DFT results

* SnGe2Si5 (P-42m), neutral Sn interstitial, 32-atom cell, from the pure elements: OFR2 (remark: doubtful: it includes the strain energy of another functional's geometry) ΔEf 3.96 eV
* Mg4IrRh3 (R-3m), neutral Ir-on-Mg antisite (next to 3 Ir and 5 Rh), 32-atom cell, from the pure elements: HSE06 (remark: doubtful: it includes the strain energy of another functional's geometry) ΔEf 1.36 eV
* Pt2AgS3 (P-3m1), neutral Pt-on-Ag antisite, 36-atom cell, from the pure elements: PET-OMat-S (machine-learned potential) ΔEf 1.05 eV
* half-Heusler SnPtMg, neutral missing Sn atom, 24-atom cell, from the pure elements: SevenNet-0 (machine-learned potential) ΔEf 2.51 eV
* ZrTeS4, neutral Zr on the Te site in a sheet, 36-atom cell, from the pure elements: SevenNet-l3i5 (machine-learned potential) ΔEf -4.72 eV
* ScYLa2 (Cm, #8), neutral missing Sc atom, 36-atom cell, from the pure elements: HSE06 (remark: doubtful: it includes the strain energy of another functional's geometry) ΔEf 1.06 eV
* AlCr4W (F-43m, #216), neutral W on the Cr site, 24-atom cell, from the pure elements: AM05 (remark: doubtful: it includes the strain energy of another functional's geometry) ΔEf 0.66 eV
* Sn2Sc6Ge (P31m, #157), neutral missing Sc atom (11-fold site), 27-atom cell, from the pure elements: BEEF-vdW (remark: doubtful: it includes the strain energy of another functional's geometry) ΔEf 2.04 eV
* NiFeHf6 (C2/m, #12), neutral missing Hf atom (12-fold site), 32-atom cell, from the pure elements: MACE-MPA-0 (machine-learned potential) ΔEf 2.43 eV
* AlNiPdRh (F-43m, #216), neutral Ni on the Pd site, 32-atom cell, from the pure elements: SevenNet-0 (machine-learned potential) ΔEf 0.23 eV
* GaTi3N2 (P6_3/mmc, #194), neutral missing Ga atom, 48-atom cell, from the pure elements: HSE06 (remark: doubtful: it includes the strain energy of another functional's geometry) ΔEf 3.02 eV
* AlGa5N5As (P3, #143), neutral missing Ga atom (site 3 of 3), 36-atom cell, from the pure elements: PBEsol ΔEf 6.77 eV
* Sc3As2Te (I4/mmm, #139), neutral Te on the As site, 30-atom cell, from the pure elements: r2SCAN ΔEf 0.39 eV
* SnIr2Ti2 (P4/mbm, #127), neutral missing Ir atom, 30-atom cell, from the pure elements: PBEsol ΔEf 2.34 eV
* MgZr3 (Pmmn), neutral Mg interstitial, 32-atom cell, Mg-rich: SCAN (remark: doubtful: it includes the strain energy of another functional's geometry) ΔEf 3.08 eV
* CrTe2I (C2/m, #12), neutral missing Cr atom, 24-atom cell, from the pure elements: r²SCAN+D3(BJ) (remark: doubtful) ΔEf 2.56 eV